Computed values

Crystal; Space group; Case; Theory; Result
ZnSnAs₂P₁₂; Pnma, No. 62; Hᵢ defect; r2SCAN, against HSE06's band edges; "defect's donor level, below the conduction-band bottom 0.75 eV; defect's acceptor level, above the valence-band top 0.88 eV; defect's deepest level, from the nearer band edge 0.75 eV"
Zn₃S₂F₂; I4̄m2, No. 119; Li_Zn defect; r2SCAN, against HSE06's band edges; "defect's donor level, below the conduction-band bottom 3.80 eV; dopant's acceptor level above the valence-band top 1.04 eV; defect's deepest level, from the nearer band edge 1.04 eV"
InAlS₂; P2₁/c, No. 14; Hᵢ defect; r2SCAN+rVV10, against HSE06's band edges; "defect's donor level, below the conduction-band bottom 1.24 eV; interstitial hydrogen's acceptor level above the valence-band top 0.76 eV; defect's deepest level, from the nearer band edge 0.76 eV"
ZnBeSe₂; I4̄2d, No. 122; Li_Be defect; r2SCAN+rVV10, against HSE06's band edges; "defect's donor level, below the conduction-band bottom 3.58 eV; dopant's acceptor level above the valence-band top 0.24 eV; defect's deepest level, from the nearer band edge 0.24 eV"